Simulation summary

According to DFT (PBEsol), Ba6Mg2In intermetallic [Fmmm] (remark: without LO-TO splitting) has a top zone-centre optical mode of 161 cm-1.

According to MACE-MPA-0 (machine-learned potential), potassium scandium titanium oxide (KScTi2O6) [C2/c] (remark: without LO-TO splitting) has a top zone-centre optical mode of 851 cm-1.

At the SevenNet-l3i5 (machine-learned potential) level, IrRh4Al5 intermetallic [P4/mmm] (remark: without LO-TO splitting) shows a top zone-centre optical mode of 404 cm-1.

At the PET-OMAD-S+D3(BJ) (machine-learned potential) level, SiSTe [P21/c] (remark: without LO-TO splitting) shows a top zone-centre optical mode of 557 cm-1.

According to DFT (PBEsol), Mn4RhCo3 [I4/mmm] (remark: without LO-TO splitting) has a top zone-centre optical mode of 308 cm-1.

At the DFT (PBEsol) level, MgSc6Ir5 intermetallic [Immm] (remark: without LO-TO splitting) shows a top zone-centre optical mode of 360 cm-1.

According to DFT (PBEsol), LaGa2Si2 [P-3m1] (remark: without LO-TO splitting) has a top zone-centre optical mode of 313 cm-1.

According to MACE-MPA-0 (machine-learned potential), NiAg2Zn5 intermetallic [I4/mmm] (remark: doubtful: it relaxed to a cell whose proportions differ from the given one's by over 8%; without LO-TO splitting) has a top zone-centre optical mode of 181 cm-1.